DFT results

| formula | space group | functional | density [g/cm³] | energy above competing phases [meV/atom] | cohesive energy [eV/atom] |
|---|---|---|---|---|---|
| Pb4TlK3O6 | R3, #146 | DFT-r2SCAN | 6.75 | 24 | 3.64 |